beta-SiC | GW (G0W0 from PBE) | computed band-gap energy: 2.13 eV [experiment: band gap 2.2 eV (β (cubic, diamond-type))]